At the r2SCAN meta-GGA level, La4BiSb3 (Pm-3m) shows a unit-cell edge length a of 6.586 Å, a D_calc of 6.568 g/cm³, an average nearest-neighbor distance ⟨d_NN⟩ of 3.293 Å, a shortest bond length from Bi to its first coordination sphere of 3.293 Å and a maximum first-shell bond length around bismuth of 3.293 Å.
At the DFT (PBEsol) level, AuBiSSe (R3m) (at a pressure of 3 GPa) shows a unit-cell edge length a of 4.093 Å, a unit cell dimension c of 22.98 Å, a D_calc of 7.723 g/cm³, an average nearest-neighbor distance ⟨d_NN⟩ of 2.399 Å and a ⟨d_NN⟩ (Bi site, 6-fold coordination) of 2.818 Å.